Calculations on Ni5HfAs in P4/mmm with RPA@r2SCAN yield a formation energy of -0.3 eV atom⁻¹.